Computed values

formula & space group & case & functional & remark & surface energy [J/m²] \\
\hline
Ba$_2$CdAsBi & Cmc2$_1$, no. 36 & (110) slab, 4.6 Å thick film & r2SCAN+D3(BJ)-ATM+SOC & doubtful: it includes the strain energy of another functional's geometry & 0.6 \\
TiMo & Pmmn, no. 59 & (100) slab, 6.6 Å thick film & HISS & doubtful: it includes the strain energy of another functional's geometry & 2.7 \\
V$_8$Au & I4/mmm, no. 139 & (110) slab, 18.8 Å thick film & PET-OMAD-S (machine-learned potential) & - & 2.9 \\
Heusler HfNi$_2$Al & - & (110) slab, 4.3 Å thick film & WC & doubtful: it includes the strain energy of another functional's geometry & 2.2 \\
Ru$_2$RhCo$_3$ & P3m1, no. 156 & (11$\bar{2}$0) slab, 5.2 Å thick film & MACE-MPA-0 (machine-learned potential) & - & 2.6 \\
Ba$_2$CN$_2$I$_2$ & C2/m, no. 12 & (010) slab, 4.7 Å thick film & PET-OMAD-S (machine-learned potential) & - & 0.2 \\
PtPd$_4$Ni$_4$ & I4/mmm, no. 139 & (100) slab, 8.0 Å thick film & PBEsol & - & 2.1 \\
Ga$_2$Sn$_2$Bi & P4/mbm, no. 127 & (100) slab, 8.5 Å thick film & LDA & doubtful: it includes the strain energy of another functional's geometry & 0.5 \\
LaAuAgGe$_2$ & I$\bar{4}$m2, no. 119 & (100) slab, 6.5 Å thick film & PET-MAD-S 1.6 (machine-learned potential) & - & 1.1 \\
CaNiPN & P4/nmm, no. 129 & (100) slab, 7.2 Å thick film & PET-OMat-S (machine-learned potential) & - & 1.2 \\
W4Mo2C3 & Cm & (010) surface, 13.5 Å film & PBEsol & - & 3.5 \\
MgAg$_4$Al$_2$ & R$\bar{3}$m, no. 166 & (0001) slab, 6.9 Å thick film & PET-OMat-S (machine-learned potential) & - & 0.7 \\
Ta$_5$VMo$_4$ & P4/mmm, no. 123 & (110) slab, 9.0 Å thick film & vdW-DF3-opt2 & doubtful: it includes the strain energy of another functional's geometry & 2.9 \\
YCuSi & P$\bar{6}$m2, no. 187 & (11$\bar{2}$0) slab, 8.1 Å thick film & TM & doubtful: it includes the strain energy of another functional's geometry & 1.8 \\
AuPt2Te3(0001) slab & P-3m1 & slab thickness = 15.3 Å & HSE06 & doubtful: it includes the strain energy of another functional's geometry & 0.2 \\
In$_2$Al$_2$AsSb$_3$ & P3m1, no. 156 & (11$\bar{2}$0) slab, 6.6 Å thick film & MACE-MPA-0 (machine-learned potential) & - & 0.4 \\
Sc$_2$CrH$_6$ & Fm$\bar{3}$m, no. 225 & (111) slab, 7.5 Å thick film & r2SCAN & - & 1.1 \\
Zr$_4$GeC$_2$As & P$\bar{6}$m2, no. 187 & (11$\bar{2}$0) slab, 8.4 Å thick film & HSE03 & doubtful: it includes the strain energy of another functional's geometry & 2.0 \\
Ti$_2$PdZn & I4/mmm, no. 139 & (100) slab, 7.7 Å thick film & mBEEF & doubtful: it includes the strain energy of another functional's geometry & 1.7 \\
Ta$_{10}$W & C2/m, no. 12 & (100) slab, 11.7 Å thick film & PET-MAD-S 1.6 (machine-learned potential) & - & 2.9 \\
Nb10C7 & C2/m & (010) surface, 15.5 Å film & PBEsol & - & 2.9 \\
stannite Cu2CdGeSe4 & I-42m & (100) surface, 11.5 Å film & PET-MAD-S 1.6 (machine-learned potential) & - & 0.7 \\
BiAs$_3$ & R$\bar{3}$m, no. 166 & (0001) slab, 7.3 Å thick film & WC & doubtful: it includes the strain energy of another functional's geometry & 0.2 \\
barium monosilicide (BaSi) & Pnma, no. 62 & (010) slab, 10.2 Å thick film & HSE06 & doubtful: it includes the strain energy of another functional's geometry & 0.6 \\
ZrAu$_3$ & Pmmn, no. 59 & (100) slab, 4.8 Å thick film & HSE06 & doubtful: it includes the strain energy of another functional's geometry & 1.1 \\
Ag$_2$AuGaF$_6$ & C2/m, no. 12 & (010) slab, 12.8 Å thick film & r2SCAN+D3(BJ)-ATM & doubtful: it includes the strain energy of another functional's geometry & 0.4 \\
BaZnGe$_3$ & I4mm, no. 107 & (100) slab, 9.4 Å thick film & PET-OMat-S (machine-learned potential) & - & 0.4 \\
ZrAu$_2$Ga & Fm$\bar{3}$m, no. 225 & (110) slab, 9.3 Å thick film & PBEsol & - & 1.2 \\
PdCu$_2$Sn$_2$ & P$\bar{6}$m2, no. 187 & (11$\bar{2}$0) slab, 8.8 Å thick film & SOGGA & doubtful: it includes the strain energy of another functional's geometry & 0.9 \\
BaPt$_2$In & P6$_3$/mmc, no. 194 & (10$\bar{1}$0) slab, 8.0 Å thick film & HSE06 & doubtful: it includes the strain energy of another functional's geometry & 1.1 \\
molybdenum diarsenide (MoAs$_2$) & C2/m, no. 12 & (110) slab, 12.1 Å thick film & r2SCAN+SOC & doubtful: it includes the strain energy of another functional's geometry & 1.1 \\
RbCl$_2$F & Cm, no. 8 & (010) slab, 11.5 Å thick film & r2SCAN & - & 0.1 \\